## adsorbed Au monomer at a type-B step (triangular microfacet) on Cu(111)
transition-state theory on RPBE with r²SCAN+rVV10's prefactor results
remark: the same calculation in r2SCAN+rVV10 missed its lab check on barriers
ledge-diffusion hop rate per path along the step bottom at 25 °C: 1.3e+06 s⁻¹
ledge-diffusion hop rate per path along the step bottom at 100 °C: 2.1e+07 s⁻¹
ledge-diffusion hop rate per path along the step bottom at 250 °C: 5.2e+08 s⁻¹
ledge-diffusion hop rate per path along the step bottom at 400 °C: 3.1e+09 s⁻¹

## single Mo adatom at a close-packed Mo(110) step with Ru occupying half of the edge sites in alternation
transition-state theory on RPBE with r²SCAN+rVV10's prefactor results
remark: the same calculation in r2SCAN+rVV10 missed its lab check on barriers; the added element's arrangement is assumed
ledge-diffusion hop rate per path along the step bottom at 25 °C: 19 s⁻¹
ledge-diffusion hop rate per path along the step bottom at 100 °C: 3200 s⁻¹
ledge-diffusion hop rate per path along the step bottom at 250 °C: 1.1e+06 s⁻¹
ledge-diffusion hop rate per path along the step bottom at 400 °C: 2.8e+07 s⁻¹

## adsorbed Ru monomer at a type-B step (triangular microfacet) on Ir(111)
transition-state theory on PBEsol with r²SCAN+rVV10's prefactor results
remark: the same calculation in r2SCAN+rVV10 missed its lab check on barriers; functionals disagree on its spin
ledge-diffusion hop rate per path along the step bottom at 25 °C: 0.23 s⁻¹
ledge-diffusion hop rate per path along the step bottom at 100 °C: 91 s⁻¹
ledge-diffusion hop rate per path along the step bottom at 250 °C: 85000 s⁻¹
ledge-diffusion hop rate per path along the step bottom at 400 °C: 3.7e+06 s⁻¹

## lone rhodium adatom at a B step on Rh(111) whose edge has manganese in every second site
transition-state theory on RPBE with PBEsol's prefactor results
remark: the same calculation in r2SCAN+rVV10 missed its lab check on barriers; the adatom is metastable, as it's lower once it enters or rearranges the surface; the added element's arrangement is assumed
ledge-diffusion hop rate per path along the step bottom at 25 °C: 11000 s⁻¹
ledge-diffusion hop rate per path along the step bottom at 100 °C: 460000 s⁻¹
ledge-diffusion hop rate per path along the step bottom at 250 °C: 3.3e+07 s⁻¹
ledge-diffusion hop rate per path along the step bottom at 400 °C: 3.6e+08 s⁻¹

## adsorbed Rh monomer at a type-B step (triangular microfacet) on Ru(0001)
transition-state theory on PBEsol results
remark: the same calculation in r2SCAN+rVV10 missed its lab check on barriers
ledge-diffusion hop rate per path along the step bottom at 25 °C: 160 s⁻¹
ledge-diffusion hop rate per path along the step bottom at 100 °C: 16000 s⁻¹
ledge-diffusion hop rate per path along the step bottom at 250 °C: 2.9e+06 s⁻¹
ledge-diffusion hop rate per path along the step bottom at 400 °C: 5.3e+07 s⁻¹

## isolated platinum adatom at an A step on Pt(111)
transition-state theory on RPBE with PBEsol's prefactor results
remark: the same calculation in r2SCAN+rVV10 missed its lab check on barriers
ledge-diffusion hop rate per path along the step bottom at 25 °C: 0.18 s⁻¹
ledge-diffusion hop rate per path along the step bottom at 100 °C: 85 s⁻¹
ledge-diffusion hop rate per path along the step bottom at 250 °C: 94000 s⁻¹
ledge-diffusion hop rate per path along the step bottom at 400 °C: 4.5e+06 s⁻¹

## a single Ag adatom at an A step (with a square microfacet) of Ag(111)
transition-state theory on RPBE with r²SCAN+rVV10's prefactor results
remark: the same calculation in r2SCAN+rVV10 missed its lab check on barriers
ledge-diffusion hop rate per path along the step bottom at 25 °C: 6.6e+08 s⁻¹
ledge-diffusion hop rate per path along the step bottom at 100 °C: 3.5e+09 s⁻¹
ledge-diffusion hop rate per path along the step bottom at 250 °C: 2.3e+10 s⁻¹
ledge-diffusion hop rate per path along the step bottom at 400 °C: 6.6e+10 s⁻¹

## Ir monomer at a close-packed step on W(110)
transition-state theory on RPBE with r²SCAN+rVV10's prefactor results
remark: the same calculation in r2SCAN+rVV10 missed its lab check on barriers
ledge-diffusion hop rate per path along the step bottom at 25 °C: 39 s⁻¹
ledge-diffusion hop rate per path along the step bottom at 100 °C: 5700 s⁻¹
ledge-diffusion hop rate per path along the step bottom at 250 °C: 1.6e+06 s⁻¹
ledge-diffusion hop rate per path along the step bottom at 400 °C: 3.7e+07 s⁻¹